Computed values

[DFT (r2SCAN)] TaRuCoAl (F-43m), Ga substituting for Al, 1 in 8: near-Fermi-level density of states (DOS, window half-width ≈ 0.4 eV) = 0.346 states/eV per atom, spin polarization near the Fermi level = 96.29 %, total magnetization of the cell = 8 μ_B, max. atomic spin moment ms = 1.168 μ_B
[HISS] cubic ordered Ba₀.₇₅Ca₀.₂₅ (Fm3̄m): near-Fermi-level density of states (DOS, window half-width ≈ 0.4 eV) = 1.269 states/eV per atom
[HISS] monoclinic Sn₃Si₅C₃Ge₅ (Pm), neutral C-on-Ge antisite defect (CGe) (site 2 of 5), 32-atom cell: near-Fermi-level density of states (DOS, window half-width ≈ 0.4 eV) = 0.056 states/eV per atom
[hybrid DFT (HSE06)] rhombohedral AuGaS₂ (R3̄m), As incorporated on the S sublattice (AsS), 1 in 14 (remark: doubtful: it includes the strain energy of another functional's geometry): substitution energy = 2.3 eV
[DFT (LDA)] SrFeO2Cl (C2/m), (110) surface, 10.8 Å film (remark: not the ground state): net magnetization = 0.9 μB per atom
[PET-MAD-S 1.6 (machine-learned potential)] trirutile-type Li₂GeF₆, (100) surface, 9.2 Å film: surface formation energy = 1.0 J/m^2
[PBEsol+DMFT] CsCl-type RhIn (Pm-3m), Ga substituting for In, 1 in 16: max. long-lived d moment (PM state) = 0.089 μ_B, maximum instantaneous local moment of a d shell = 1.148 μ_B
[DFT-PBEsol] trigonal Na₂ReI₆ (P3̄1m) (remark: not the ground state; doubtful): me* = 0.91 m₀
[DFT (r2SCAN)] rhombohedral La₃ScO (R3̄m): a-axis length = 7.252 Å, c = 8.886 Å
[hybrid DFT (HSE06)] Y4Zn3In (R-3m), Pb substituting for In, 1 in 4: near-Fermi-level density of states (DOS, window half-width ≈ 0.4 eV) = 0.560 states/eV per atom
[PET-OMat-S (machine-learned potential)] tetragonal Co₂NiAg (I4/mmm), Al incorporated on the Co sublattice (AlCo), 1 in 18: substitution energy = -1.4 eV
[DFT (r2SCAN)] triclinic SrAg₂GeS₃Se (P1), As incorporated on the S sublattice (AsS) (site 3 of 3), 1 in 12: substitution energy = 1.7 eV
[hybrid DFT (HSE06)] monoclinic AlNbO₄, Ir incorporated on the Nb sublattice (IrNb), 25% Ir: a-axis length = 12.09 Å, unit-cell edge length b = 3.785 Å, c = 6.389 Å, average of the 6 shortest interatomic distances from the doping site = 1.956 Å, atomic volume change ΔΩ/Ω0 = -0.432 %
[DFT (r2SCAN)] tetragonal YFeIrSi₂ (I4̄m2), Al incorporated on the Fe sublattice (AlFe), 1 in 5: substitution energy = 0.0 eV
[PET-OMat-S (machine-learned potential)] tetragonal MgCu₂SiSe₄ (I4̄2m), (100) surface, 8.5 Å film (remark: doubtful: the cells may differ in a second way, such as a distortion that only some of them made, so their differences needn't come from the stated change): surface formation energy = 0.7 J/m^2
[DFT-PBEsol] orthorhombic SrCaTi₂O₆ (Pmc2₁): calculated largest energy gap near the Fermi level = 2.352 eV, calculated HOMO-LUMO energy gap ΔEHL = 2.352 eV
[HSE03] trigonal Sn₂NiF₆ (P3̄), (101̄0) surface, 15.2 Å film: calculated VBM–CBM gap = 4.1 eV
[hybrid DFT (HSE06)] cubic Zn₃PbSe₄ (Pm3̄m): ΔEf = -0.4 eV atom⁻¹
[DFT-PBEsol] tetragonal Sr₂Ca₂Mg (I4/mmm), (110) surface, 8.8 Å film (remark: doubtful): near-Fermi-level density of states (DOS, window half-width ≈ 0.2 eV) = 1.296 states/eV per atom
[DFT-PBEsol] tetragonal Cr₂Pd₉Sb (P4/mmm): near-Fermi-level density of states (DOS, window half-width ≈ 0.4 eV) = 0.968 states/eV per atom, spin polarization near the Fermi level = 48.57 %, max. atomic spin moment ms = 2.917 μ_B
[HSEsol] hexagonal perovskite CsVCl₃, (112̄0) surface, 7.2 Å film (remark: not the ground state; doubtful: it includes the strain energy of another functional's geometry): surface formation energy = 0.1 J/m^2
[DFT (r2SCAN)] monoclinic Ni₆AuZn₅ (P2/m): ΔEf = -0.2 eV atom⁻¹
[HSEsol] orthorhombic WOF₃ (Cmcm), ultrathin sheet, 2 layers: near-Fermi-level density of states (DOS, window half-width ≈ 0.2 eV) = 0.453 states/eV per atom
[WC] monoclinic La₃Pt₂Si₄ (C2/m), neutral Si self-interstitial (Siᵢ), 27-atom cell, from the pure elements (remark: doubtful: it includes the strain energy of another functional's geometry): ΔEf = 1.0 eV